{"formula": "YBi3Ru4O14", "sg": "R-3m", "xc": "DFT-r2SCAN", "crystal density [g/cm3]": 8.20, "energy above the lowest-energy combination of other phases [meV atom⁻¹]": 8, "E_coh [eV atom⁻¹]": 4.98, "DOS at the Fermi level [per eV per atom]": 0.26}
{"formula": "Pd8Au3", "sg": "C2/m", "xc": "DFT-r2SCAN", "crystal density [g/cm3]": 13.93, "energy above the lowest-energy combination of other phases [meV atom⁻¹]": 6, "E_coh [eV atom⁻¹]": 3.97, "DOS at the Fermi level [per eV per atom]": 1.14}
{"formula": "tetragonal O1 Se1 Zn2", "sg": "I-42d, tetragonal", "xc": "DFT-r2SCAN", "crystal density [g/cm3]": 5.71, "energy above the lowest-energy combination of other phases [meV atom⁻¹]": 102, "E_coh [eV atom⁻¹]": 3.22}
{"formula": "monoclinic In1 Sb1 Se1", "sg": "Pm, monoclinic", "xc": "DFT-r2SCAN", "crystal density [g/cm3]": 4.99, "energy above the lowest-energy combination of other phases [meV atom⁻¹]": 8, "E_coh [eV atom⁻¹]": 2.94}
{"formula": "cubic Ag1 In2", "sg": "Fm-3m, cubic", "xc": "DFT-r2SCAN", "crystal density [g/cm3]": 7.74, "energy above the lowest-energy combination of other phases [meV atom⁻¹]": -20, "E_coh [eV atom⁻¹]": 2.62, "DOS at the Fermi level [per eV per atom]": 0.34}
{"formula": "triclinic Bi24 Re1 Se24 Te23", "sg": "P1, triclinic", "xc": "r²SCAN+rVV10", "crystal density [g/cm3]": 7.32, "energy above the lowest-energy combination of other phases [meV atom⁻¹]": 113, "E_coh [eV atom⁻¹]": 2.89, "DOS at the Fermi level [per eV per atom]": 0.02}
{"formula": "trigonal O1 Sc2", "sg": "P-3m1, trigonal", "xc": "DFT-r2SCAN", "crystal density [g/cm3]": 3.81, "energy above the lowest-energy combination of other phases [meV atom⁻¹]": 30, "E_coh [eV atom⁻¹]": 5.75, "DOS at the Fermi level [per eV per atom]": 0.41}
{"formula": "tetragonal As1 Li1 Pd6", "sg": "P4/mmm, tetragonal", "xc": "DFT-r2SCAN", "crystal density [g/cm3]": 10.18, "energy above the lowest-energy combination of other phases [meV atom⁻¹]": 134, "E_coh [eV atom⁻¹]": 3.85, "DOS at the Fermi level [per eV per atom]": 0.83}
{"formula": "triclinic Ca8 Nb7 O32 V1", "sg": "P1, triclinic", "xc": "DFT-r2SCAN", "crystal density [g/cm3]": 3.81, "energy above the lowest-energy combination of other phases [meV atom⁻¹]": 76, "E_coh [eV atom⁻¹]": 6.12}
{"formula": "triclinic Ag16 Ge7 Hg8 O32 Re1", "sg": "P1, triclinic", "xc": "DFT-r2SCAN", "crystal density [g/cm3]": 7.68, "energy above the lowest-energy combination of other phases [meV atom⁻¹]": 81, "E_coh [eV atom⁻¹]": 3.54, "DOS at the Fermi level [per eV per atom]": 0.11}
{"formula": "monoclinic Dy3 Gd1 Ni4", "sg": "Pm, monoclinic", "xc": "DFT-r2SCAN", "crystal density [g/cm3]": 9.25, "energy above the lowest-energy combination of other phases [meV atom⁻¹]": 3, "DOS at the Fermi level [per eV per atom]": 0.68}
{"formula": "LaB5C", "sg": "P4mm", "xc": "DFT-r2SCAN", "crystal density [g/cm3]": 4.98, "energy above the lowest-energy combination of other phases [meV atom⁻¹]": 202, "E_coh [eV atom⁻¹]": 6.43, "DOS at the Fermi level [per eV per atom]": 0.21}
{"formula": "monoclinic Ag2 Al2 S3 Te1", "sg": "C2, monoclinic", "xc": "DFT-r2SCAN", "crystal density [g/cm3]": 4.39, "energy above the lowest-energy combination of other phases [meV atom⁻¹]": 49, "E_coh [eV atom⁻¹]": 3.77}
{"formula": "triclinic (CH7N4)(C3H2O5N5)", "sg": "P-1, triclinic", "xc": "r²SCAN+rVV10", "crystal density [g/cm3]": 1.86, "energy above the lowest-energy combination of other phases [meV atom⁻¹]": 368, "E_coh [eV atom⁻¹]": 4.30}
{"formula": "tetragonal Sn1 Zr3", "sg": "I-4, tetragonal", "xc": "DFT-r2SCAN", "crystal density [g/cm3]": 6.93, "energy above the lowest-energy combination of other phases [meV atom⁻¹]": 45, "E_coh [eV atom⁻¹]": 5.46, "DOS at the Fermi level [per eV per atom]": 1.12}
{"formula": "TiO(SO4)", "sg": "C2/c", "experimental value": "TiO(SO4) (orthorhombic, Pmn21): density 2.96 g/cm³", "xc": "DFT-r2SCAN", "crystal density [g/cm3]": 3.16, "energy above the lowest-energy combination of other phases [meV atom⁻¹]": -37, "E_coh [eV atom⁻¹]": 5.34}
{"formula": "monoclinic Na2 Se3 Sn2", "sg": "P2_1/c, monoclinic", "xc": "r²SCAN+rVV10", "crystal density [g/cm3]": 4.55, "energy above the lowest-energy combination of other phases [meV atom⁻¹]": 59, "E_coh [eV atom⁻¹]": 3.24}
{"formula": "monoclinic tetraphosphorus octaoxide", "sg": "C2/c, monoclinic", "experimental value": "P2O4 (phase not stated): density 2.54 g/cm³ (molecular formula P4O8)", "xc": "r²SCAN+rVV10", "crystal density [g/cm3]": 2.64, "energy above the lowest-energy combination of other phases [meV atom⁻¹]": 75, "E_coh [eV atom⁻¹]": 5.03}
{"formula": "orthorhombic Ba2 F8 Nb1", "sg": "Pnma, orthorhombic", "xc": "DFT-r2SCAN", "crystal density [g/cm3]": 5.39, "energy above the lowest-energy combination of other phases [meV atom⁻¹]": -20, "E_coh [eV atom⁻¹]": 5.45}
{"formula": "LiEu2Zn", "sg": "P4/mmm", "xc": "r²SCAN+rVV10", "crystal density [g/cm3]": 5.56, "energy above the lowest-energy combination of other phases [meV atom⁻¹]": 22, "E_coh [eV atom⁻¹]": 2.15, "DOS at the Fermi level [per eV per atom]": 0.90}
{"formula": "orthorhombic O7 Ta2 U1", "sg": "Imma, orthorhombic", "xc": "r²SCAN+U", "crystal density [g/cm3]": 8.28, "energy above the lowest-energy combination of other phases [meV atom⁻¹]": 36}
{"formula": "Pb3V2O8", "sg": "R-3m", "case": "no spin", "xc": "r²SCAN+U", "crystal density [g/cm3]": 7.48}
{"formula": "rock-salt NbC", "sg": "Fm-3m", "experimental value": "density 7.82 g/cm³ (cubic, theoretical (fully dense))", "xc": "DFT-PBEsol", "crystal density [g/cm3]": 7.91, "energy above the lowest-energy combination of other phases [meV atom⁻¹]": 12, "DOS at the Fermi level [per eV per atom]": 0.36}
{"formula": "cubic F6 Fe1 Li1 Rb2", "sg": "Fm-3m, cubic", "xc": "r²SCAN+U", "crystal density [g/cm3]": 4.19, "energy above the lowest-energy combination of other phases [meV atom⁻¹]": -7}
{"formula": "orthorhombic Ru63 Zn1", "sg": "Fmm2, orthorhombic", "xc": "DFT-r2SCAN", "crystal density [g/cm3]": 12.37, "energy above the lowest-energy combination of other phases [meV atom⁻¹]": 12, "E_coh [eV atom⁻¹]": 6.21, "DOS at the Fermi level [per eV per atom]": 0.77}
{"formula": "Tl5Nb2S4Br9", "sg": "Immm", "xc": "r²SCAN+rVV10", "crystal density [g/cm3]": 5.96, "energy above the lowest-energy combination of other phases [meV atom⁻¹]": 4, "E_coh [eV atom⁻¹]": 3.53}
{"formula": "monoclinic Au4 Mg1 Zr1", "sg": "C2/m, monoclinic", "xc": "DFT-r2SCAN", "crystal density [g/cm3]": 13.73, "energy above the lowest-energy combination of other phases [meV atom⁻¹]": 30, "E_coh [eV atom⁻¹]": 4.10, "DOS at the Fermi level [per eV per atom]": 0.35}
{"formula": "antifluorite Rb2Se", "sg": "Fm-3m", "experimental value": "density 3.22 g/cm³ (cubic, 298 K), cohesive energy 2.78 eV per atom (heats of formation)", "xc": "r²SCAN+rVV10", "crystal density [g/cm3]": 3.27, "energy above the lowest-energy combination of other phases [meV atom⁻¹]": -161, "E_coh [eV atom⁻¹]": 2.72}
{"formula": "cubic Mn1 Pd7", "sg": "Fm-3m, cubic", "xc": "DFT-r2SCAN", "crystal density [g/cm3]": 11.12, "energy above the lowest-energy combination of other phases [meV atom⁻¹]": -1, "E_coh [eV atom⁻¹]": 4.18}
{"formula": "AlSiCN", "sg": "P3m1", "xc": "DFT-r2SCAN", "crystal density [g/cm3]": 3.25, "energy above the lowest-energy combination of other phases [meV atom⁻¹]": 40, "E_coh [eV atom⁻¹]": 6.09}
{"formula": "α-MgCl2", "sg": "R-3m", "experimental value": "density 2.325 g/cm³ (298 K), cohesive energy 1032.4 kJ/mol (enthalpy of atomisation at 298 K)", "xc": "r²SCAN+rVV10", "crystal density [g/cm3]": 2.38, "E_coh [eV atom⁻¹]": 3.71}
{"formula": "orthorhombic P1 Pr2 Si1", "sg": "Cmcm, orthorhombic", "xc": "DFT-r2SCAN", "crystal density [g/cm3]": 5.43, "energy above the lowest-energy combination of other phases [meV atom⁻¹]": 7, "DOS at the Fermi level [per eV per atom]": 0.35}